[PET-OMat-S+D3(BJ) (machine-learned potential)] ordered Mg0.5Hg0.5Se in P1, no. 1, substitutional Sb impurity at the Hg site (SbHg) (site 1 of 2), on 1 of 8 sublattice sites: substitution energy = 0.67 eV
[HSE06] Zr5Sb3As in P63/mcm, no. 193, substitutional P impurity at the Sb site (PSb), on 1 of 12 sublattice sites: substitution energy = -0.31 eV
[r2SCAN+D3(BJ)] 4Hb-TaSe2 in P63/mmc, no. 194, substitutional Br impurity at the Se site (BrSe) (site 2 of 2), on 1 of 32 sublattice sites (remark: doubtful: the cells may differ in a second way, such as a distortion that only some of them made, so their differences needn't come from the stated change): substitution energy = -0.57 eV
[HSE06] D022 Pd3In, substitutional Pt impurity at the In site (PtIn), on 1 of 8 sublattice sites: substitution energy = 2.45 eV
[r2SCAN] Rb2SrCdAs2 in P-4m2, no. 115, substitutional In impurity at the Cd site (InCd), on 1 of 4 sublattice sites: substitution energy = 0.38 eV
[HSE06] Rh3CuGa4 in C2/m, Co substituting for Rh (12-fold site), 1 in 12: substitution energy = 1.68 eV
[r2SCAN] L21 MnFe2Al, substitutional Co impurity at the Mn site (CoMn), on 1 of 8 sublattice sites (remark: not the ground state; doubtful): substitution energy = -0.79 eV
[AM05] BaTiO3 in C2221, Br substituting for O (site 5 of 5), 1 in 18 (remark: doubtful: it includes the strain energy of another functional's geometry): substitution energy = 4.11 eV
[r2SCAN+D4] CdZnTe2 in R3m, Al substituting for Zn, 1 in 7 (remark: doubtful): substitution energy = 1.09 eV
[r2SCAN] ordered Sc0.25In0.5Ga0.25N in R3m, no. 160, substitutional Cd impurity at the In site (CdIn) (site 2 of 2), on 1 of 8 sublattice sites: substitution energy = 1.77 eV
[r2SCAN] L21 NbNi2Ga, substitutional Ta impurity at the Nb site (TaNb), on 1 of 8 sublattice sites: substitution energy = 0.00 eV
[r2SCAN] famatinite Cu3SbS4 in I-42m, no. 121, substitutional Zr impurity at the Sb site (ZrSb), on 1 of 4 sublattice sites: substitution energy = -4.00 eV
[mBEEF] Nb5WC3N3 in P3m1, no. 156, substitutional B impurity at the N site (BN) (site 2 of 3), on 1 of 12 sublattice sites (remark: doubtful: it includes the strain energy of another functional's geometry): substitution energy = 2.26 eV
[PBEsol] cubic Laves phase YbAl2, substitutional Cd impurity at the Al site (CdAl), on 1 of 16 sublattice sites: substitution energy = 0.42 eV
[PBEsol] V5S8 in C2/m, no. 12, substitutional Bi impurity at the vanadium site (Bi_V) (site 1 of 3), on 1 of 10 sublattice sites: substitution energy = 2.88 eV
[optB88-vdW] Sn5Ge7 in P-4m2, Ga substituting for Ge (site 4 of 4), 1 in 14: substitution energy = -0.01 eV